Calculated properties

Sc<sub>6</sub>Se<sub>3</sub>Te<sub>2</sub>O (C2/m, no. 12)
functional: TM
remark: doubtful: it includes the strain energy of another functional's geometry
mixing enthalpy with respect to R-3m Sc<sub>2</sub>SeTe and R-3m Sc<sub>2</sub>SeO: 79.44 meV atom⁻¹